Relaxed structures from a DFT study of these cases:
- C on O's site with added H near the interface of amorphous SiO2 on amorphous InGaZnO4
- C on O's site near the interface of amorphous SiO2 on amorphous InGaZnO4

They can include metastable forms and reference structures, such as a clean host or a free molecule. Learned potentials proposed many of the starting structures, and made any amorphous part.

A periodic cell (CGa20HIn20O149Si35Zn20, charge +5), relaxed in HSE06:
246
Lattice="11 0 0 0 11 0 0 0 26.3236" pbc="T T T"
O 4.38 2.756 0.05
O 4.633 10.173 0.034
O 6.798 1.551 0.147
O 7.356 9.391 0.063
Si 9.013 9.684 0.216
In 4.665 5.149 0.314
O 1.405 7.472 0.456
Zn 0.191 5.789 0.594
Ga 6.304 10.866 0.621
Zn 8.784 1.93 0.659
O 2.198 10.505 0.806
O 2.098 2.565 0.939
O 8.996 0.06 1.111
O 9.078 5.632 1.128
O 9.818 8.57 1.099
O 6.129 6.472 1.202
H 8.909 4.781 1.616
Zn 3.844 9.541 1.804
Ga 0.75 8.5 2.005
O 8.796 3.216 2.216
In 1.835 0.97 2.251
Zn 2.247 3.94 2.277
O 0.55 4.76 2.269
O 3.976 4.899 2.324
C 6.47 6.966 2.3
In 8.677 7.332 2.427
O 6.245 10.581 2.391
O 2.689 8.297 2.761
Zn 8.154 10.682 2.937
Ga 10.413 3.459 3.048
O 0.755 10.073 3.092
O 0.219 1.831 3.2
O 5.79 2.348 3.186
O 10.795 7.34 3.194
O 3.466 10.898 3.192
O 5.657 7.199 3.26
Zn 3.61 6.672 3.35
Zn 7.642 2.576 3.632
Ga 4.559 3.575 3.632
O 2.894 2.71 3.73
O 8.489 9.018 3.746
In 5.287 0.474 4.07
Ga 2.295 9.766 4.148
Zn 0.582 5.776 4.178
O 8.524 0.93 4.381
O 10.203 4.352 4.661
Zn 6.867 8.285 4.729
In 10.662 0.538 4.758
O 2.459 5.998 4.771
O 8.252 6.783 4.796
In 9.9 8.175 5.035
O 5.776 9.784 5.102
O 1.817 0.386 5.311
O 4.796 4.413 5.268
Ga 2.702 1.998 5.514
O 7.337 3.176 5.53
O 2.842 8.831 5.612
O 4.498 1.562 5.758
In 8.234 5.029 5.758
O 10.837 9.768 5.831
O 0.195 6.815 6.041
Ga 3.252 4.933 6.217
O 10.291 1.756 6.439
O 1.939 3.539 6.352
Ga 1.935 7.421 6.415
Zn 4.737 8.919 6.449
In 8.172 1.383 6.535
Zn 10.903 3.606 6.464
Ga 5.705 3.447 6.686
O 6.294 7.86 7.066
O 9.556 4.864 7.339
O 3.109 6.355 7.342
In 1.973 10.371 7.273
O 8.29 10.47 7.327
O 6.781 4.872 7.502
O 6.223 1.743 7.575
Ga 4.551 0.888 7.698
O 2.739 1.372 7.692
Ga 10.319 6.548 7.719
O 9.223 8.009 7.748
Zn 10.13 9.803 7.681
O 4.138 3.833 7.803
O 4.093 10.099 7.799
Ga 7.539 8.913 7.926
O 1.489 8.445 7.968
Ga 2.412 3.041 8.382
O 8.581 2.279 8.489
Zn 5.809 6.657 8.541
Zn 10.443 1.589 8.59
O 0.419 10.902 8.583
Ga 7.983 4.044 8.726
O 0.566 3.219 8.778
O 0.551 6.021 8.914
In 2.363 7.042 9.394
Ga 6.728 1.549 9.471
O 4.371 7.702 9.515
O 4.97 0.774 9.647
O 6.95 9.228 9.636
Zn 4.79 4.083 9.841
Ga 10.817 4.569 9.828
O 6.593 3.378 9.869
O 8.999 4.999 9.928
In 4.799 9.653 9.971
O 3.088 3.006 10.154
Zn 0.921 9.808 10.282
O 6.35 6.203 10.421
O 3.554 5.554 10.534
O 7.628 0.81 10.846
O 2.87 10.227 10.856
O 10.271 10.587 10.901
O 1.394 8.064 11.05
In 8.352 9.837 11.086
In 3.142 1.221 11.179
Ga 7.98 5.903 11.27
O 0.568 5.005 11.427
Ga 4.813 6.745 11.358
O 9.769 2.646 11.468
Zn 2.394 4.298 11.523
O 9.013 7.348 11.692
Ga 10.594 1.064 12.024
In 7.743 2.637 11.963
O 4.818 8.567 12.019
O 1.297 1.756 12.073
O 5.667 2.478 12.252
In 0.174 6.98 12.395
O 7.587 4.662 12.563
Zn 10.558 3.949 12.744
In 2.736 8.979 12.826
O 7.632 9.56 12.968
O 4.601 5.778 13.055
O 3.601 1.198 13.197
O 2.234 6.918 13.336
O 2.514 4.221 13.449
O 9.916 0.121 13.496
Si 5.15 1.592 13.539
Zn 8.557 7.931 13.606
Ga 5.792 9.242 13.575
O 5.945 0.183 13.67
O 10.264 5.612 13.73
O 10.447 8.47 13.705
O 1.374 10.234 13.716
In 6 4.327 13.943
Si 3.148 5.681 13.885
Zn 7.897 0.219 14.127
In 1.93 2.175 14.133
O 8.239 2.16 14.073
O 10.856 2.729 14.188
Si 10.865 9.956 14.185
O 6.628 7.73 14.336
O 4.093 9.248 14.499
O 5.244 2.617 14.746
Si 9.477 2.63 15.053
Si 9.772 5.56 15.279
O 8.653 6.75 15.435
O 3.435 5.704 15.458
O 9.116 4.117 15.577
O 6.401 5.348 15.585
Si 6.999 6.798 15.628
O 10.444 10.097 15.754
O 2.031 2.074 16.098
Si 4.043 9.709 16.084
O 9.738 1.621 16.275
O 0.009 5.816 16.253
O 5.43 10.52 16.265
O 7.937 10.832 16.346
O 2.778 10.602 16.48
Si 9.55 0.069 16.681
O 4.369 3.726 16.939
Si 3.589 5.115 16.971
O 6.591 7.528 16.991
O 4.113 8.441 17.058
Si 6.543 0.178 17.206
Si 2.468 1.032 17.22
O 6.309 1.766 17.336
O 2.103 4.951 17.595
Si 0.61 5.545 17.717
Si 5.194 7.509 17.815
Si 4.984 2.568 17.86
O 4.466 6.086 17.921
O 3.809 1.468 18.041
O 9.881 10.813 18.22
O 1.298 0.846 18.323
O 0.65 6.973 18.466
O 10.653 4.547 18.565
O 6.583 10.497 18.665
Si 10.92 0.685 19.124
O 5.458 3.277 19.247
O 5.656 8.064 19.259
O 10.142 2.08 19.387
O 2.667 8.183 19.689
Si 10.431 3.586 19.832
Si 5.936 9.561 19.804
Si 1.28 7.367 19.879
O 4.469 10.062 20.315
O 3.207 3.924 20.405
Si 4.803 3.967 20.523
O 0.183 10.965 20.537
O 1.59 6.036 20.749
O 0.277 8.322 20.71
O 0.73 3.537 20.781
O 9.239 4.148 20.819
O 5.186 5.523 20.805
Si 3.409 8.988 20.882
Si 1.922 4.519 21.142
O 6.881 9.487 21.11
Si 0.659 9.724 21.428
O 2.257 9.744 21.732
O 5.26 3.166 21.842
O 4.17 7.867 21.807
Si 5.067 6.559 22.014
O 6.223 0.736 22.183
Si 8.969 3.891 22.371
O 6.586 6.981 22.4
Si 6.801 10.27 22.52
Si 6.277 2.254 22.644
O 7.774 2.859 22.622
O 2.166 4.526 22.762
O 10.898 9.774 22.853
O 8.325 10.477 23.042
O 10.285 3.439 23.189
O 8.497 5.282 23.206
O 8.994 7.941 23.198
Si 7.878 6.804 23.301
O 4.431 5.826 23.373
Si 9.483 9.477 23.504
O 5.931 9.557 23.687
Si 2.95 5.351 23.86
O 5.76 2.294 24.18
O 2.132 6.658 24.385
Si 10.757 3.545 24.73
O 7.349 6.771 24.878
O 1.176 2.843 24.973
O 2.651 9.223 24.995
O 2.985 1.073 25.135
O 9.692 9.73 25.105
O 3.138 4.388 25.23
O 10.656 5.12 25.223
In 5.858 8.27 25.194
In 8.4 4.984 25.525
Si 2.518 7.694 25.549
O 9.416 3.026 25.585
Si 2.678 2.637 25.715
Si 5.858 2.648 25.708
Si 3.064 10.601 25.762
O 6.468 4.158 25.982
O 4.088 7.264 26.017

A periodic cell (CGa20HIn20O149Si35Zn20, charge +5), relaxed in HSE06:
246
Lattice="11 0 0 0 11 0 0 0 26.3236" pbc="T T T"
O 7.467 9.397 0.1
O 6.727 1.573 0.162
Si 9.116 9.847 0.161
O 4.62 10.074 0.152
Zn 0.499 5.631 0.331
O 4.688 3.336 0.394
Ga 6.314 10.862 0.54
O 2.074 2.317 0.65
O 1.708 7.296 0.587
Zn 8.695 2.021 0.67
O 9.618 5.899 0.714
O 2.007 10.226 0.734
In 5.275 5.284 0.769
O 10.168 8.849 0.91
O 8.976 0.154 1.13
Ga 1.061 8.687 1.801
Zn 2.448 3.762 1.9
In 9.197 7.336 1.976
In 1.772 0.862 2.133
Zn 4.348 9.487 2.106
O 8.817 3.157 2.228
O 0.758 4.66 2.162
O 6.167 10.51 2.339
C 6.288 6.404 2.37
O 3.906 4.954 2.483
O 7.471 6.162 2.688
O 2.864 8.407 2.792
Ga 10.459 3.525 2.893
Zn 8.148 10.645 2.889
O 0.243 1.863 3.147
O 5.588 7.222 3.082
O 0.01 7.432 3.113
O 0.808 10.116 3.101
O 3.47 10.972 3.156
O 5.804 2.39 3.279
O 8.5 8.797 3.31
Zn 3.462 6.671 3.354
Zn 7.671 2.625 3.641
O 2.9 2.684 3.635
Ga 4.524 3.604 3.676
Zn 0.7 5.773 3.964
In 5.297 0.528 4.08
Ga 2.337 9.833 4.156
Zn 6.872 8.287 4.275
O 8.405 0.863 4.378
O 10.23 4.489 4.53
In 10.642 0.627 4.71
In 9.902 8.194 4.829
O 2.403 6.07 4.868
O 5.757 9.679 4.916
O 4.761 4.419 5.329
O 1.756 0.399 5.366
Ga 2.666 2.006 5.381
O 8.096 7.124 5.401
O 7.394 3.331 5.529
In 8.388 5.126 5.598
O 2.829 8.889 5.636
O 10.561 9.846 5.725
O 4.396 1.445 5.76
O 0.113 6.962 6.061
O 1.945 3.505 6.318
Ga 3.217 4.944 6.277
O 10.241 1.872 6.364
Zn 10.927 3.695 6.441
Ga 1.898 7.457 6.409
Zn 4.768 8.992 6.364
In 8.153 1.454 6.516
H 6.976 7.458 6.566
Ga 5.749 3.613 6.753
O 6.37 7.902 7.227
O 9.554 4.946 7.308
In 2.046 10.427 7.333
O 3.077 6.399 7.364
O 8.218 10.585 7.449
O 6.22 1.88 7.506
O 6.746 5.008 7.595
Zn 10.117 9.865 7.619
Ga 4.588 0.94 7.698
Ga 10.278 6.663 7.734
O 4.11 3.889 7.843
O 4.208 10.113 7.773
O 2.78 1.35 7.875
O 1.51 8.519 7.986
O 9.259 8.13 8.11
Ga 7.619 9.018 8.142
Ga 2.431 3.05 8.414
O 8.578 2.341 8.482
O 0.392 10.964 8.534
Zn 10.444 1.652 8.555
Ga 7.997 4.121 8.724
Zn 5.785 6.577 8.667
O 0.579 3.278 8.753
O 0.555 6.086 8.882
In 2.383 7.075 9.396
Ga 6.812 1.58 9.451
O 4.398 7.728 9.519
O 5.074 0.798 9.606
Ga 10.839 4.644 9.8
O 6.928 9.24 9.791
O 6.623 3.405 9.879
Zn 4.809 4.065 9.932
O 9.015 5.054 9.938
In 4.806 9.691 9.984
O 3.095 3.042 10.202
Zn 0.913 9.808 10.233
O 6.356 6.229 10.529
O 3.574 5.59 10.563
O 2.873 10.262 10.802
O 7.674 0.833 10.86
O 10.296 10.588 10.908
O 1.417 8.092 11.068
In 3.103 1.241 11.173
In 8.387 9.856 11.182
Ga 8.004 5.927 11.324
O 0.576 5.04 11.415
Ga 4.809 6.771 11.429
O 9.764 2.66 11.47
Zn 2.401 4.349 11.549
O 9.013 7.394 11.729
Ga 10.585 1.077 12.018
In 7.741 2.652 11.979
O 1.28 1.781 12.078
O 4.782 8.594 12.062
O 5.662 2.513 12.268
In 0.174 7.008 12.398
O 7.598 4.67 12.598
Zn 10.564 3.957 12.723
In 2.723 8.996 12.861
O 4.593 5.789 13.1
O 7.63 9.578 13.051
O 3.587 1.217 13.184
O 2.225 6.936 13.369
O 9.906 0.136 13.491
Si 5.132 1.614 13.543
O 2.493 4.248 13.474
Ga 5.776 9.256 13.617
O 5.923 0.202 13.672
O 10.214 5.624 13.682
Zn 8.563 7.945 13.658
O 10.459 8.489 13.725
O 1.37 10.268 13.741
Si 3.138 5.699 13.924
In 6.003 4.334 13.974
In 1.918 2.194 14.128
O 8.225 2.169 14.094
Zn 7.867 0.244 14.175
O 10.845 2.751 14.192
Si 10.855 9.983 14.199
O 6.603 7.727 14.362
O 4.083 9.258 14.547
O 5.218 2.628 14.761
Si 9.471 2.643 15.06
Si 9.763 5.567 15.242
O 8.65 6.76 15.44
O 3.441 5.72 15.493
O 9.106 4.134 15.575
O 6.404 5.349 15.621
Si 6.992 6.803 15.653
O 10.405 10.117 15.762
O 2.068 2.101 16.084
O 0.052 5.816 16.147
Si 4.038 9.733 16.128
O 9.728 1.633 16.282
O 5.41 10.575 16.29
O 7.91 10.86 16.414
O 2.756 10.607 16.511
Si 9.53 0.087 16.711
O 4.359 3.745 17
Si 3.586 5.14 17.01
O 6.604 7.538 17.02
O 4.142 8.484 17.125
Si 2.457 1.055 17.217
Si 6.511 0.207 17.266
O 6.291 1.796 17.417
O 2.088 5.003 17.61
Si 0.591 5.595 17.643
Si 4.951 2.581 17.926
Si 5.215 7.523 17.859
O 4.476 6.107 17.953
O 3.783 1.471 18.069
O 9.883 10.828 18.246
O 1.259 0.919 18.287
O 0.593 7.059 18.328
O 10.597 4.613 18.464
O 6.496 10.51 18.722
Si 10.899 0.766 19.113
O 10.066 2.139 19.303
O 5.361 3.258 19.347
O 5.685 8.048 19.315
Si 10.372 3.649 19.732
O 2.618 8.078 19.711
Si 1.126 7.446 19.782
Si 5.87 9.558 19.863
O 3.154 4.344 20.345
O 4.378 9.963 20.37
O 0.158 8.517 20.499
O 0.238 0.134 20.555
O 0.708 3.559 20.631
Si 4.706 4.022 20.58
O 9.171 4.23 20.693
O 1.187 6.122 20.704
O 5.401 5.46 20.932
Si 3.345 8.857 20.926
Si 1.761 4.672 21.06
O 6.772 9.568 21.2
Si 0.622 9.805 21.363
O 2.194 9.647 21.747
O 4.838 3.101 21.909
O 4.075 7.713 21.868
Si 5.025 6.442 22.14
Si 8.805 3.971 22.225
O 6.107 0.875 22.298
O 7.429 3.184 22.424
Si 6.751 10.431 22.565
Si 6.038 2.411 22.712
O 1.933 4.648 22.669
O 6.433 7.038 22.727
O 10.851 9.819 22.776
O 8.313 10.669 22.926
O 10.03 3.243 22.983
O 8.595 5.401 23.114
O 8.88 8.105 23.173
O 4.366 5.537 23.363
Si 7.899 6.859 23.367
Si 9.422 9.636 23.426
O 5.978 9.757 23.829
Si 2.949 4.891 23.856
O 5.7 2.529 24.294
Si 10.577 3.172 24.499
O 0.769 2.103 24.691
O 2.981 3.5 24.715
O 2.4 6.066 24.874
O 10.913 4.671 25.05
O 7.536 6.805 24.982
O 2.868 8.853 25.033
O 9.637 9.993 25
O 2.986 0.722 25.098
In 6.012 8.26 25.115
Si 2.253 2.183 25.331
O 9.248 2.847 25.401
In 8.709 4.976 25.498
Si 2.842 7.364 25.712
Si 5.951 2.873 25.825
Si 3.073 10.277 25.817
O 6.862 4.237 26.025
O 4.462 7.119 26.126

A periodic cell (CGa20HIn20O149Si35Zn20, charge +4, net moment 1 μB), relaxed in HSE06:
246
Lattice="11 0 0 0 11 0 0 0 26.3236" pbc="T T T"
O 7.437 9.505 0.093
O 4.658 10.126 0.111
O 6.727 1.666 0.156
Si 9.111 9.795 0.199
O 4.67 3.441 0.445
Zn 0.415 5.679 0.494
O 1.637 7.33 0.556
Ga 6.287 10.967 0.606
Zn 8.717 2.022 0.657
O 2.121 2.332 0.664
In 5.283 5.424 0.847
O 2.141 10.27 0.752
O 9.518 5.831 0.962
O 9.993 8.707 1.041
O 9.111 0.165 1.081
Zn 2.553 3.775 1.911
O 6.741 6.668 1.91
Ga 0.765 8.554 1.947
Zn 3.864 9.39 1.941
In 1.74 0.852 2.113
O 8.869 3.128 2.24
O 0.843 4.656 2.201
In 8.903 7.217 2.247
H 6.593 8.699 2.242
O 6.356 10.76 2.385
O 4.052 5.027 2.524
C 6.149 7.735 2.495
O 4.836 7.761 2.512
Ga 10.511 3.521 2.911
O 2.408 8.349 2.91
Zn 8.264 10.717 2.879
O 0.662 10.185 3.093
O 0.332 1.898 3.201
O 10.872 7.316 3.164
O 3.423 10.886 3.155
O 5.843 2.399 3.297
Zn 3.354 6.705 3.372
O 8.564 8.93 3.472
Zn 7.714 2.572 3.643
O 2.987 2.725 3.629
Ga 4.612 3.638 3.703
In 5.264 0.494 4.034
Zn 0.668 5.74 4.081
Ga 2.204 9.819 4.186
O 8.542 0.885 4.404
O 10.269 4.393 4.575
Zn 6.955 8.319 4.562
In 10.674 0.598 4.718
O 8.266 6.807 4.732
O 2.428 6.028 4.905
In 9.954 8.18 4.895
O 5.806 9.742 4.996
Ga 2.699 2.023 5.348
O 1.792 0.417 5.355
O 4.816 4.428 5.362
O 7.398 3.217 5.551
In 8.313 5.057 5.707
O 2.827 8.892 5.655
O 4.423 1.472 5.76
O 10.765 9.789 5.771
O 0.174 6.885 6.059
O 1.982 3.487 6.34
Ga 3.264 4.927 6.302
O 10.298 1.808 6.419
Zn 10.946 3.642 6.38
Ga 1.939 7.438 6.429
Zn 4.786 8.944 6.396
In 8.186 1.397 6.524
Ga 5.769 3.521 6.746
O 6.295 7.875 7.098
O 9.599 4.883 7.316
In 2.028 10.396 7.312
O 8.267 10.497 7.345
O 3.095 6.367 7.401
O 6.225 1.793 7.549
O 6.829 4.92 7.53
Zn 10.125 9.804 7.629
Ga 4.566 0.909 7.689
Ga 10.32 6.593 7.718
O 4.177 10.099 7.791
O 2.767 1.317 7.902
O 4.149 3.846 7.851
O 9.221 8.036 7.874
Ga 7.542 8.925 7.941
O 1.513 8.48 8.005
Ga 2.441 3.024 8.414
Zn 10.479 1.62 8.529
O 8.592 2.285 8.491
Zn 5.831 6.695 8.572
O 0.395 10.908 8.554
Ga 8.022 4.062 8.723
O 0.601 3.24 8.791
O 0.553 6.062 8.921
In 2.38 7.055 9.409
Ga 6.778 1.557 9.456
O 4.385 7.72 9.562
O 5.028 0.79 9.652
O 6.953 9.232 9.658
Ga 10.851 4.599 9.817
O 6.628 3.387 9.877
Zn 4.819 4.098 9.88
O 9.027 5.008 9.939
In 4.821 9.68 9.954
O 3.115 3.037 10.201
Zn 0.928 9.798 10.234
O 6.36 6.214 10.446
O 3.572 5.576 10.562
O 2.879 10.234 10.84
O 7.658 0.819 10.855
O 10.293 10.555 10.923
In 3.148 1.224 11.15
O 1.411 8.079 11.073
In 8.367 9.829 11.081
Ga 7.998 5.919 11.274
O 0.588 5.019 11.43
Ga 4.822 6.776 11.374
O 9.782 2.64 11.475
Zn 2.418 4.329 11.546
O 9.014 7.378 11.695
In 7.756 2.66 11.95
Ga 10.6 1.051 12.009
O 1.302 1.744 12.071
O 4.82 8.592 12.054
O 5.693 2.525 12.289
In 0.181 6.996 12.396
O 7.601 4.681 12.571
Zn 10.569 3.947 12.726
In 2.741 8.998 12.833
O 7.634 9.58 12.972
O 4.614 5.805 13.079
O 3.618 1.216 13.173
O 2.239 6.938 13.366
O 9.932 0.136 13.508
O 2.526 4.247 13.473
Si 5.155 1.618 13.554
Zn 8.559 7.952 13.613
Ga 5.794 9.268 13.594
O 5.952 0.209 13.686
O 10.22 5.619 13.683
O 10.45 8.477 13.72
O 1.383 10.237 13.758
In 6.009 4.337 13.948
Si 3.163 5.706 13.91
Zn 7.91 0.242 14.095
In 1.94 2.186 14.106
O 8.248 2.175 14.076
O 10.87 2.754 14.197
Si 10.866 9.964 14.204
O 6.644 7.774 14.381
O 4.1 9.268 14.535
O 5.224 2.639 14.768
Si 9.488 2.64 15.052
Si 9.773 5.565 15.242
O 8.667 6.758 15.447
O 3.463 5.734 15.483
O 9.121 4.128 15.577
O 6.407 5.371 15.59
Si 7.015 6.817 15.653
O 10.41 10.097 15.767
O 2.093 2.103 16.064
O 0.062 5.815 16.149
Si 4.055 9.744 16.113
O 9.743 1.625 16.272
O 5.414 10.6 16.281
O 7.919 10.857 16.419
O 2.767 10.608 16.511
Si 9.536 0.081 16.704
O 4.375 3.769 17.006
Si 3.605 5.165 17.005
O 6.632 7.531 17.035
O 4.174 8.499 17.116
Si 2.473 1.063 17.204
Si 6.521 0.225 17.252
O 6.309 1.817 17.396
O 2.107 5.029 17.607
Si 0.603 5.606 17.645
Si 4.968 2.593 17.916
Si 5.24 7.545 17.867
O 4.489 6.132 17.955
O 3.8 1.482 18.055
O 9.899 10.835 18.241
O 1.272 0.942 18.274
O 0.595 7.072 18.329
O 10.616 4.621 18.471
O 6.488 10.546 18.716
Si 10.914 0.777 19.102
O 10.077 2.148 19.304
O 5.386 3.249 19.343
O 5.705 8.088 19.321
Si 10.383 3.658 19.74
O 2.617 8.123 19.697
Si 1.141 7.456 19.78
Si 5.883 9.602 19.873
O 3.166 4.291 20.334
O 4.388 9.986 20.391
O 0.258 0.131 20.535
O 0.163 8.505 20.521
O 0.719 3.56 20.636
Si 4.725 4.01 20.576
O 9.193 4.246 20.708
O 1.242 6.121 20.68
O 5.386 5.466 20.899
Si 3.348 8.876 20.929
Si 1.787 4.663 21.053
O 6.806 9.671 21.195
Si 0.618 9.81 21.367
O 4.071 7.713 21.843
O 2.19 9.652 21.757
O 4.883 3.107 21.91
Si 5.036 6.452 22.116
Si 8.829 4.004 22.248
O 7.48 3.165 22.419
O 6.108 0.899 22.455
O 6.459 7.039 22.645
Si 6.733 10.433 22.622
O 1.958 4.652 22.659
Si 6.07 2.46 22.767
O 10.826 9.863 22.766
O 10.078 3.33 23.016
O 8.575 5.414 23.128
O 8.909 8.08 23.117
O 8.277 10.632 23.087
O 4.39 5.55 23.343
Si 7.886 6.875 23.348
Si 9.432 9.592 23.466
Si 2.965 4.936 23.849
O 5.887 9.67 23.77
O 5.731 2.721 24.332
Si 10.556 3.285 24.556
O 2.987 3.558 24.732
O 0.745 2.214 24.763
O 2.391 6.139 24.802
O 2.972 0.78 25.04
O 7.522 6.865 24.964
O 2.872 8.899 25.025
O 10.857 4.788 25.139
O 9.715 9.804 25.053
In 6.003 8.33 25.211
Si 2.255 2.243 25.345
O 9.203 2.945 25.412
In 8.687 5.083 25.603
Si 2.788 7.403 25.7
Si 3.108 10.341 25.768
Si 5.944 2.99 25.888
O 4.423 7.136 26.122
O 6.839 4.363 26.155

A periodic cell (CGa20HIn20O149Si35Zn20, charge +4, net moment 1 μB), relaxed in HSE06:
246
Lattice="11 0 0 0 11 0 0 0 26.3236" pbc="T T T"
O 7.424 9.438 0.061
O 6.725 1.59 0.156
Si 9.093 9.805 0.184
O 4.591 10.071 0.207
O 4.674 3.352 0.402
Zn 0.482 5.648 0.423
O 1.681 7.305 0.566
Ga 6.272 10.889 0.562
Zn 8.717 1.995 0.676
O 2.094 2.342 0.692
O 1.943 10.236 0.737
In 5.243 5.324 0.761
O 9.604 5.851 0.858
O 10.073 8.771 0.971
O 8.994 0.135 1.123
H 6.554 7.723 1.297
Ga 1.021 8.66 1.845
Zn 2.519 3.771 1.961
In 1.79 0.843 2.138
C 6.277 7.05 2.122
In 9.124 7.278 2.136
O 8.882 3.139 2.224
O 0.831 4.672 2.195
Zn 4.449 9.365 2.231
O 6.207 10.581 2.356
O 4.038 5.005 2.505
O 7.215 6.297 2.604
O 2.756 8.4 2.814
Ga 10.515 3.533 2.911
O 5.386 7.602 2.948
Zn 8.152 10.638 2.902
O 0.023 7.417 3.131
O 0.777 10.135 3.132
O 3.495 10.938 3.149
O 0.325 1.888 3.182
O 5.869 2.405 3.276
Zn 3.51 6.713 3.396
O 8.491 8.833 3.409
Zn 7.745 2.61 3.647
O 2.997 2.73 3.648
Ga 4.627 3.641 3.702
Zn 0.717 5.778 4.039
In 5.297 0.558 4.082
Ga 2.338 9.821 4.154
O 8.499 0.859 4.376
O 10.266 4.465 4.543
Zn 6.947 8.308 4.621
In 10.687 0.611 4.71
In 9.993 8.224 4.849
O 2.464 6.064 4.881
O 5.763 9.743 4.96
O 8.292 7.027 5.2
O 1.816 0.429 5.347
Ga 2.699 2.046 5.383
O 4.825 4.446 5.354
O 7.415 3.25 5.538
In 8.287 5.112 5.728
O 2.844 8.899 5.651
O 4.446 1.538 5.777
O 10.704 9.84 5.786
O 0.188 6.936 6.061
O 1.973 3.532 6.326
Ga 3.267 4.956 6.288
O 10.29 1.854 6.378
Zn 10.934 3.699 6.355
Ga 1.944 7.464 6.44
Zn 4.784 8.971 6.419
In 8.191 1.41 6.518
Ga 5.763 3.533 6.747
O 6.257 7.911 7.151
O 9.607 4.914 7.32
In 2.018 10.43 7.302
O 8.236 10.511 7.349
O 3.1 6.388 7.4
O 6.819 4.923 7.541
O 6.236 1.812 7.551
Ga 4.566 0.943 7.711
Ga 10.299 6.646 7.705
Zn 10.101 9.837 7.656
O 4.161 10.139 7.792
O 2.761 1.365 7.859
O 4.147 3.871 7.85
O 1.531 8.52 8.011
Ga 7.547 8.925 7.968
O 9.243 8.089 8.056
Ga 2.441 3.061 8.417
Zn 10.488 1.663 8.513
O 8.602 2.302 8.482
O 0.393 10.95 8.547
Zn 5.807 6.706 8.591
Ga 8.021 4.072 8.726
O 0.606 3.274 8.791
O 0.548 6.102 8.902
In 2.372 7.072 9.413
Ga 6.788 1.561 9.456
O 4.368 7.737 9.581
O 5.026 0.815 9.652
O 6.932 9.252 9.677
Ga 10.847 4.646 9.794
O 6.633 3.389 9.884
Zn 4.826 4.107 9.891
O 9.019 5.018 9.945
In 4.813 9.698 9.956
O 3.116 3.046 10.202
Zn 0.928 9.807 10.22
O 6.345 6.216 10.455
O 3.564 5.583 10.56
O 2.875 10.252 10.835
O 7.661 0.821 10.857
O 10.294 10.55 10.921
O 1.409 8.093 11.082
In 8.368 9.821 11.082
In 3.139 1.239 11.161
Ga 7.988 5.926 11.277
O 0.579 5.035 11.419
Ga 4.807 6.788 11.381
O 9.773 2.639 11.48
Zn 2.407 4.338 11.541
O 9.001 7.386 11.702
Ga 10.592 1.05 12.001
In 7.75 2.665 11.951
O 1.293 1.751 12.075
O 4.806 8.601 12.065
O 5.685 2.525 12.294
In 0.172 7.003 12.395
O 7.591 4.686 12.572
Zn 10.57 3.947 12.716
In 2.732 9.003 12.835
O 7.627 9.586 12.975
O 4.601 5.807 13.081
O 3.609 1.222 13.183
O 2.228 6.941 13.369
O 9.928 0.14 13.506
O 2.512 4.248 13.469
Si 5.149 1.622 13.561
Zn 8.552 7.96 13.617
Ga 5.785 9.273 13.598
O 5.943 0.212 13.697
O 10.214 5.618 13.679
O 10.445 8.482 13.722
O 1.379 10.244 13.766
In 6 4.341 13.945
Si 3.15 5.706 13.908
Zn 7.905 0.248 14.084
In 1.928 2.188 14.112
O 8.241 2.178 14.079
O 10.864 2.764 14.202
Si 10.86 9.969 14.205
O 6.636 7.776 14.38
O 4.091 9.273 14.542
O 5.223 2.643 14.774
Si 9.481 2.643 15.054
Si 9.766 5.565 15.237
O 8.661 6.758 15.445
O 3.451 5.727 15.482
O 9.112 4.131 15.579
O 6.399 5.372 15.589
Si 7.008 6.816 15.649
O 10.4 10.101 15.768
O 2.088 2.101 16.072
O 0.056 5.816 16.144
Si 4.045 9.742 16.12
O 9.734 1.626 16.274
O 5.406 10.596 16.298
O 7.911 10.856 16.434
O 2.762 10.607 16.526
Si 9.528 0.082 16.707
O 4.369 3.759 17.001
Si 3.596 5.153 16.999
O 6.622 7.53 17.031
O 4.158 8.489 17.116
Si 2.468 1.064 17.214
Si 6.515 0.218 17.267
O 6.302 1.81 17.421
O 2.099 5.014 17.604
Si 0.597 5.595 17.637
Si 4.961 2.594 17.924
Si 5.227 7.532 17.857
O 4.48 6.119 17.951
O 3.791 1.487 18.071
O 9.898 10.829 18.242
O 1.268 0.941 18.285
O 0.593 7.055 18.333
O 10.608 4.607 18.459
O 6.482 10.531 18.73
Si 10.909 0.768 19.107
O 10.068 2.137 19.308
O 5.376 3.275 19.344
O 5.688 8.064 19.315
Si 10.389 3.646 19.731
O 2.614 8.079 19.719
Si 1.125 7.44 19.788
Si 5.867 9.575 19.869
O 3.178 4.364 20.351
O 4.373 9.965 20.386
O 0.25 0.128 20.545
O 0.153 8.508 20.506
O 0.74 3.545 20.607
Si 4.73 4.037 20.582
O 9.208 4.239 20.706
O 1.191 6.115 20.707
O 5.427 5.474 20.939
Si 3.341 8.856 20.937
Si 1.775 4.666 21.057
O 6.777 9.601 21.202
Si 0.612 9.801 21.366
O 2.183 9.638 21.757
O 4.867 3.114 21.906
O 4.074 7.71 21.871
Si 8.831 3.985 22.239
Si 5.026 6.443 22.153
O 6.112 0.894 22.337
O 7.464 3.175 22.408
Si 6.734 10.438 22.585
Si 6.063 2.438 22.727
O 1.931 4.622 22.665
O 6.422 7.044 22.767
O 10.826 9.832 22.769
O 10.061 3.277 23.008
O 8.287 10.652 22.999
O 8.588 5.405 23.115
O 8.878 8.093 23.165
O 4.358 5.525 23.355
Si 7.899 6.852 23.391
Si 9.417 9.617 23.455
O 5.909 9.753 23.802
Si 2.932 4.907 23.857
O 5.732 2.613 24.304
Si 10.569 3.213 24.539
O 0.761 2.145 24.75
O 2.967 3.534 24.744
O 2.364 6.118 24.808
O 7.546 6.816 25.007
O 2.838 8.895 25.036
O 9.665 9.916 25.031
O 2.985 0.747 25.143
O 10.887 4.713 25.106
In 5.984 8.272 25.097
Si 2.255 2.212 25.378
O 9.224 2.876 25.411
In 8.71 5.005 25.597
Si 2.798 7.394 25.683
Si 5.953 2.901 25.854
Si 3.054 10.293 25.866
O 6.852 4.274 26.104
O 4.423 7.133 26.069
